Within r2SCAN meta-GGA, orthorhombic WMo (Cmmm) is found to have a density of electronic states g(E) within roughly 0.2 eV on either side of the Fermi level of 0.485 states/eV per atom, a mean magnitude of the group velocity on the Fermi surface of 8.142 10⁵ m/s, an arithmetic mean of the Voigt and Reuss shear moduli of 142.8 GPa, a VRH-averaged elastic modulus E of 369.2 GPa, a total energy with respect to the CsCl structure type of 5.77 meV/atom and a ν$_H$ of 0.293.
Within DFT (PBE), WC-type MoN (P$\bar{6}$m2) is found to have an elastic-constant Debye temperature T$_D$ of 667.9 K.
orthorhombic VW$_3$ (Cmmm) ((010) biaxial strain, ε$_∥$ = +2.4%, ε$_⊥$ = 0) was studied in DFT (PBEsol), where its theoretical bandgap equals 0.0 eV.
Within revPBE, hexagonal LiNbBr$_3$ (P6$_3$/mmc) is found to have a formation energy of -0.8 eV per atom.
trigonal NbBGe$_2$ (P3m1) was studied in DFT (PBEsol), where its formation energy equals 0.2 eV per atom.
wurtzstannite Cu$_2$ZnSnS$_4$ was studied in HSEsol, where its theoretical minimum direct band gap equals 1.180 eV.
Within PET-MAD-S 1.6 (machine-learned potential), tetragonal LuIn$_2$Si (P4/mmm) is found to have a bulk modulus K of 67 GPa.
Within DFT (PBE), orthorhombic VFe$_2$NiP$_2$ (Pmc2$_1$) is found to have a highest spin magnetic moment among all atomic sites of 2.380 μ_B.